{"compound": "aqueous reaction in which water, with the aid of H3PO4, breaks the Si-Br bond on post-halogen-etch silicon (modeled as the cluster Si(SiH3)3-Br)", "system": "associative pathway, 3 additional explicit waters, etchant concentration 1 mol/L", "method": "PBE0-D3(BJ)/SMD//B3LYP-D4", "remark": "this method missed its lab check; the change with temperature is unreliable; rough, as its top isn't a saddle", "log10 of the Eyring rate per bond in s⁻¹ (80 °C, 1 mol/L of etchant)": 5.2, "log10 of the Eyring rate per bond in s⁻¹ (160 °C, 1 mol/L of etchant)": 4.9}
{"compound": "aqueous cleavage of the Hf-O bond of Hf(OH)3-OY(OH)2(H2O) (a cluster model of doped or mixed HfO2) by OH⁻", "system": "hydrolysis in 1 M etchant with 3 extra explicit solvent waters", "method": "LC-ωPBE-D3(BJ)/SMD//B3LYP-D4", "remark": "this method missed its lab check; the change with temperature is unreliable; the metal has fewer neighbors than in many solids, so may react far more easily than its film; the metal may hold too few waters; ωB97M-V's barriers on metals are below measured ones; forms with a further bridge, which can be much lower, were left out", "log10 of the Eyring rate per bond in s⁻¹ (80 °C, 1 mol/L of etchant)": 3.4}
{"compound": "the aqueous cleavage of the Ge-Si bond of Ge(OSiH3)(SiH3)2-SiH3 (a cluster model of SiGe under its native oxide) by F⁻", "system": "3 further explicit waters, etchant at 1 mol/L, associative path", "method": "LC-ωPBE-D3(BJ)/SMD//B3LYP-D4", "remark": "this method missed its lab check; the change with temperature is unreliable; ωB97M-V's barriers for Ge and SiGe are far above those from measured etch rates", "log10 of the Eyring rate per bond in s⁻¹ (80 °C, 1 mol/L of etchant)": -12.9}
{"compound": "aqueous Si-O scission with the HF/H3O⁺ pair as the etchant (Si(OH)2F-OSiH3 cluster for SiO2)", "system": "associative route in 1 M pre-associated etchant with 3 extra explicit solvent waters", "method": "LC-ωPBE-D3(BJ)/SMD//B3LYP-D4", "remark": "this method missed its lab check; the change with temperature is unreliable", "log10 of the Eyring rate per bond in s⁻¹ (80 °C, 1 mol/L of preassociated etchant)": 2.5}
{"compound": "aqueous cleavage of the Sb-O bond of Sb(OH)2-OSb(OH)2 (a cluster model of the native oxide of a III-V compound of Sb) by water", "system": "pure water, 3 explicit water molecules added, via the associative pathway", "method": "ωB97M-V/C-PCM//B3LYP-D4", "remark": "this method missed its lab check; the change with temperature is unreliable", "log10 of the Eyring rate per bond in s⁻¹ (80 °C, in pure water)": 0.5, "log10 of the Eyring rate per bond in s⁻¹ (160 °C, in pure water)": 1.0}
{"compound": "aqueous reaction of HF with Si(OH)3–NH2 (a molecular model of silicon nitride) to cleave the Si–N linkage", "system": "associative pathway, 3 additional explicit waters, etchant concentration 1 mol/L", "method": "PBE0-D3(BJ)/SMD//B3LYP-D4", "remark": "this method missed its lab check; the change with temperature is unreliable; ωB97M-V's Si-N barriers are far below those from measured etch rates", "log10 of the Eyring rate per bond in s⁻¹ (80 °C, 1 mol/L of etchant)": 9.9}
{"compound": "aqueous cleavage of the Si-H bond of Si(SiH3)(NH2)(OH)-H (a cluster model of silicon with nitrogen) by OH⁻", "system": "associative pathway, 3 additional explicit waters, etchant concentration 1 mol/L", "method": "LC-ωPBE-D3(BJ)/SMD//B3LYP-D4", "remark": "this method missed its lab check; the change with temperature is unreliable", "log10 of the Eyring rate per bond in s⁻¹ (80 °C, 1 mol/L of etchant)": 4.3}
{"compound": "the aqueous cleavage of the Si-O bond of SiF3-OSi(OH)3 (a cluster model of SiO2) by OH⁻ with N(CH3)4⁺", "system": "3 further explicit waters, etchant at 1 mol/L, its parts already together, associative path", "method": "ωB97M-V/C-PCM//B3LYP-D4", "remark": "this method missed its lab check; the change with temperature is unreliable", "log10 of the Eyring rate per bond in s⁻¹ (80 °C, 1 mol/L of preassociated etchant)": 0.9}
{"compound": "cleavage of the Si–O bond of Si(CH3)(OH)2–OSiH3, a molecular model of a low-κ organosilicate dielectric, by HF together with HCl in water", "system": "associative route in 1 M pre-associated etchant with 3 extra explicit solvent waters", "method": "PBE0-D3(BJ)/SMD//B3LYP-D4", "remark": "this method missed its lab check; the change with temperature is unreliable", "log10 of the Eyring rate per bond in s⁻¹ (80 °C, 1 mol/L of preassociated etchant)": 1.8}
{"compound": "wet-etch reaction in which HCl in water breaks the Si-Si bond of silicon modeled as a SiH(SiH3)2-SiH3 cluster", "system": "direct reaction with 1 M pre-associated etchant without forming an adduct, 3 extra explicit solvent waters", "method": "LC-ωPBE-D3(BJ)/SMD//B3LYP-D4", "remark": "this method missed its lab check; the change with temperature is unreliable", "log10 of the Eyring rate per bond in s⁻¹ (80 °C, 1 mol/L of preassociated etchant)": -10.0}
{"compound": "Ge cluster model Ge(OH)3-GeH3 undergoing Ge-Ge oxidation by HO2⁻ in water", "system": "multistep oxidation in 1 M etchant with 3 extra explicit solvent waters", "method": "ωB97M-V/C-PCM//B3LYP-D4", "remark": "this method missed its lab check; the change with temperature is unreliable; probably too high, as this functional overestimates saddles with a long O-O bond; ωB97M-V's barriers for Ge and SiGe are far above those from measured etch rates", "log10 of the Eyring rate per bond in s⁻¹ (80 °C, 1 mol/L of etchant)": 2.6}
{"compound": "aqueous VO(OH)2-OVO(OH)2 + HCl reaction (V–O cleavage, V2O5 cluster model)", "system": "reactants plus 3 explicit H2O, preformed etchant complex conc. 1 M, incoming group attaches to the metal first", "method": "ωB97M-V/C-PCM//B3LYP-D4", "remark": "this method missed its lab check; the change with temperature is unreliable; the metal has fewer neighbors than in many solids, so may react far more easily than its film; the metal may hold too few waters; ωB97M-V's barriers on metals are below measured ones; forms with a further bridge, which can be much lower, were left out", "log10 of the Eyring rate per bond in s⁻¹ (80 °C, 1 mol/L of preassociated etchant)": 3.6}
{"compound": "the aqueous cleavage of the Si-O bond of SiF3-OB(OH)2 (a cluster model of borosilicate glass) by F⁻", "system": "3 further explicit waters, etchant at 1 mol/L, associative path", "method": "ωB97M-V/C-PCM//B3LYP-D4", "remark": "this method missed its lab check; the change with temperature is unreliable", "log10 of the Eyring rate per bond in s⁻¹ (80 °C, 1 mol/L of etchant)": 6.1}
{"compound": "aqueous cleavage of the Al-O bond of Al(OH)2(H2O)-OSi(OH)3 (a cluster model of a silicate of Al) by acid hydrolysis with H3O⁺", "system": "hydrolysis in 1 M etchant with 3 extra explicit solvent waters", "method": "DLPNO-CCSD(T)/CBS//B3LYP-D4 plus ωB97M-V/SMD solvation", "remark": "this method missed its lab check; the change with temperature is unreliable; the metal has fewer neighbors than in many solids, so may react far more easily than its film; the metal may hold too few waters; ωB97M-V's barriers on metals are below measured ones; forms with a further bridge, which can be much lower, were left out", "log10 of the Eyring rate per bond in s⁻¹ (80 °C, 1 mol/L of etchant)": 6.9, "log10 of the Eyring rate per bond in s⁻¹ (160 °C, 1 mol/L of etchant)": 6.3}
{"compound": "the aqueous cleavage of the Si-O bond of Si(C2H5)(OH)2-OSiH3 (a cluster model of a low-k film or a silane's monolayer) by HF with H3O⁺", "system": "3 further explicit waters, etchant at 1 mol/L, its parts already together, associative path", "method": "LC-ωPBE-D3(BJ)/SMD//B3LYP-D4", "remark": "this method missed its lab check; the change with temperature is unreliable", "log10 of the Eyring rate per bond in s⁻¹ (80 °C, 1 mol/L of preassociated etchant)": 1.2}
{"compound": "neutral aqueous hydrolysis of Ge(SiH3)2F–SiH3 (a cluster mimicking SiGe) at the Ge–Si bond", "system": "pure water, 3 explicit water molecules added, via the associative pathway", "method": "ωB97M-V/C-PCM//B3LYP-D4", "remark": "this method missed its lab check; the change with temperature is unreliable; ωB97M-V's barriers for Ge and SiGe are far above those from measured etch rates", "log10 of the Eyring rate per bond in s⁻¹ (80 °C, in pure water)": -14.3, "log10 of the Eyring rate per bond in s⁻¹ (160 °C, in pure water)": -10.8}
{"compound": "aqueous AlF2(H2O)-OAl(OH)2(H2O) + HCl reaction (Al–O cleavage, Al2O3 cluster model)", "system": "reactants plus 3 explicit H2O, preformed etchant complex conc. 1 M, incoming group attaches to the metal first", "method": "ωB97M-V/C-PCM//B3LYP-D4", "remark": "this method missed its lab check; the change with temperature is unreliable; the metal has fewer neighbors than in many solids, so may react far more easily than its film; the metal may hold too few waters; ωB97M-V's barriers on metals are below measured ones; forms with a further bridge, which can be much lower, were left out", "log10 of the Eyring rate per bond in s⁻¹ (80 °C, 1 mol/L of preassociated etchant)": 6.4}
{"compound": "the aqueous cleavage of the Si-Si bond of SiH-Si at a corner of a ten-atom cage cut from silicon and capped with H, as on a (111) face (a cluster model of silicon) by water", "system": "3 further explicit waters, in pure water, associative path", "method": "LC-ωPBE-D3(BJ)/SMD//B3LYP-D4", "remark": "this method missed its lab check; the change with temperature is unreliable", "log10 of the Eyring rate per bond in s⁻¹ (80 °C, in pure water)": -10.9, "log10 of the Eyring rate per bond in s⁻¹ (160 °C, in pure water)": -8.0}
{"compound": "H3PO4-promoted hydrolytic cleavage of the Si–O bond of Si(NH2)2(OH)-OSiH3 (a cluster representing silicon oxynitride) in water", "system": "associative pathway, 3 additional explicit waters, etchant concentration 1 mol/L", "method": "PBE0-D3(BJ)/SMD//B3LYP-D4", "remark": "this method missed its lab check; the change with temperature is unreliable; probably overstates the barrier, as another protonated group would leave first", "log10 of the Eyring rate per bond in s⁻¹ (80 °C, 1 mol/L of etchant)": 4.2, "log10 of the Eyring rate per bond in s⁻¹ (160 °C, 1 mol/L of etchant)": 5.5}
{"compound": "Ge–Ge bond scission in the Ge model cluster Ge(GeH3)(OH)2–GeH3 by F⁻(aq)", "system": "1 M etchant, +3 explicit H2O, direct reaction, no adduct formed", "method": "LC-ωPBE-D3(BJ)/SMD//B3LYP-D4", "remark": "this method missed its lab check; the change with temperature is unreliable; ωB97M-V's barriers for Ge and SiGe are far above those from measured etch rates", "log10 of the Eyring rate per bond in s⁻¹ (80 °C, 1 mol/L of etchant)": -8.2}
{"compound": "attack of two HF molecules in water that cleaves the In–O bond of In(OH)2(H2O)-OIn(OH)2(H2O) (a molecular model of In2O3)", "system": "reactants plus 3 explicit H2O, preformed etchant complex conc. 1 M, incoming group attaches to the metal first", "method": "LC-ωPBE-D3(BJ)/SMD//B3LYP-D4", "remark": "this method missed its lab check; the change with temperature is unreliable; the metal has fewer neighbors than in many solids, so may react far more easily than its film; the metal may hold too few waters; ωB97M-V's barriers on metals are below measured ones; forms with a further bridge, which can be much lower, were left out", "log10 of the Eyring rate per bond in s⁻¹ (80 °C, 1 mol/L of preassociated etchant)": 7.2}
{"compound": "aqueous In(OH)2(H2O)-AsH2 + HBr reaction (In–As cleavage, InAs cluster model)", "system": "reactants plus 3 explicit H2O, preformed etchant complex conc. 1 M, incoming group attaches to the metal first", "method": "PBE0-D3(BJ)/SMD//B3LYP-D4", "remark": "this method missed its lab check; the change with temperature is unreliable; the metal has fewer neighbors than in many solids, so may react far more easily than its film; the metal may hold too few waters; ωB97M-V's barriers on metals are below measured ones", "log10 of the Eyring rate per bond in s⁻¹ (80 °C, 1 mol/L of preassociated etchant)": -1.2}
{"compound": "Si–O bond cleavage in Si(OSiH3)2(OH)-OSiH3 (SiO2 cluster model) by HO2⁻ in aqueous solution with the anion's O–O bond left intact", "system": "associative pathway, 3 additional explicit waters, etchant concentration 1 mol/L", "method": "ωB97M-V/C-PCM//B3LYP-D4", "remark": "this method missed its lab check; the change with temperature is unreliable", "log10 of the Eyring rate per bond in s⁻¹ (80 °C, 1 mol/L of etchant)": 3.5}
{"compound": "the aqueous cleavage of the Ge-Ge bond of GeH2F-GeH3 (a cluster model of germanium) by HF", "system": "3 further explicit waters, etchant at 1 mol/L, associative path", "method": "PBE0-D3(BJ)/SMD//B3LYP-D4", "remark": "this method missed its lab check; the change with temperature is unreliable; ωB97M-V's barriers for Ge and SiGe are far above those from measured etch rates", "log10 of the Eyring rate per bond in s⁻¹ (80 °C, 1 mol/L of etchant)": -8.9}